Calculated properties

When Tl₂GaGe₂Si₂BO₁₂ (space group I4₁) is calculated with r2SCAN, the net magnetic moment is 0.00 μB/atom.

We ran r2SCAN on KBaTiNbO₆ (space group Pmn2₁) and found that its density is 5.28 g/cm³ and its cohesive energy is 6.20 eV/atom.

We ran PBEsol on Zr3C2Cl2 (space group P-3m1) and found that its shear modulus is 24 GPa and its Young's modulus is 59 GPa.

When strontium phosphide (Sr₃P₂) (space group I-42d) is calculated with r2SCAN+rVV10, the net magnetic moment is 0.00 μB/atom.

We ran PBEsol on Sc₇Si₁₂ (space group P6/m) and found that its bulk modulus is 103 GPa.

We ran HSE06 on Li₂MgSi₄Se₂S₂ (space group P-3m1) and found that its calculated band gap is 1.46 eV.

When Li₃In₃Ge₂ (space group P6₃/mcm) is calculated with r2SCAN, the formation energy is -0.12 eV/atom.

We ran r2SCAN+rVV10 on LaOsGe3 (space group I4mm) and found that its volume is 19.9 Å³/atom.

When Ba3C4N2 (space group P21/c) is calculated with r2SCAN, the shear modulus is 20 GPa and the Young's modulus is 52 GPa.

We ran HSE06 on GdAu3O6 (space group P-3) (remark: the magnetic order is undecided) and found that its net magnetic moment is 0.70 μB/atom.

When Ni₄Si (space group I4/m) is calculated with r2SCAN, the volume is 10.4 Å³/atom.

When silicon dioxide (SiO₂) (space group C2/c) (temperature: 300) is calculated with r2SCAN, the share of the heat-carrying phonons' scattering that is by four-phonon collisions at 300 K by the Boltzmann equation in r2SCAN is 16.0 % and the free path beyond which half of the heat is carried at 300 K by the Boltzmann equation in r2SCAN is 88.8 nm.

We ran HSE06 on CdZn(CN₂)₂ (space group I2₁2₁2₁) and found that its volume is 15.2 Å³/atom.

We ran HSE06 on Cs2PbSi (space group I41/a) and found that its net magnetic moment is 0.00 μB/atom.

When La(CO3)(NO3) (space group P-6m2) is calculated with the Bethe-Salpeter equation for an X-ray absorption spectrum (on r2SCAN's bands), the cross-section at the first peak of the N K edge by the Bethe-Salpeter equation is 6.98 Mb.

We ran r2SCAN+rVV10 on CsMnBi (space group P4/nmm) (temperature: 300) (remark: without scattering by spins) and found that its lattice thermal conductivity in its best direction at 300 K by the Boltzmann equation in r2SCAN is 2.90 W/(m K), its mean lattice thermal conductivity with one isotope of each element at 300 K by the Boltzmann equation in r2SCAN is 2.21 W/(m K), its lattice thermal conductivity along a at 300 K by the Boltzmann equation in r2SCAN is 2.90 W/(m K), its lattice thermal conductivity along b at 300 K by the Boltzmann equation in r2SCAN is 2.90 W/(m K) and its lattice thermal conductivity along c at 300 K by the Boltzmann equation in r2SCAN is 0.84 W/(m K).

When Ho2Te3 (space group Fddd) is calculated with r2SCAN+rVV10 (remark: 4f levels left out), the calculated band gap is 0.78 eV.

We ran r2SCAN on LiCaMg4Pd (space group Cmcm) (spin-orbit: if heavy) and found that its resistivity at 300 K of a square wire 8 nm wide in r2SCAN, with any correction for spin-orbit coupling is 23.9 μΩ cm.

When GeAs₂Te₄ (space group C2/m) is calculated with r2SCAN+rVV10, the net magnetic moment is 0.00 μB/atom.

When the (10-10) Rh₂Si surface (space group P-62m) is calculated with r2SCAN, the surface energy is 1.96 J/m2.

When Gd₃LuGe₄O₁₄ (space group R-3m) is calculated with HSE06, on the structure from r2SCAN, the electronic permittivity is 4.02.

We ran r2SCAN on the (10-14) Si₂B₇P₇ surface (space group R3m) (remark: may be polar) and found that its surface energy is 1.79 J/m2.

We ran HSE06 on Mg3Al2N4 (space group P-3m1) and found that its calculated band gap is 2.93 eV.

When Co₅Pt₄ (space group I4/mmm) is calculated with r2SCAN, the density is 15.23 g/cm³, the energy above competing phases is 23 meV/atom, the cohesive energy is 5.26 eV/atom and the states at Fermi level is 0.78 per eV per atom.